Simulation summary

When Im-3m Nb(110) on P-1 HfZrO4(110) [baddeleyite (110)], fit 3 is calculated with r²SCAN+rVV10 (remark: this method failed a lab check: work of separation), the interface separation energy is 2.07 J m⁻².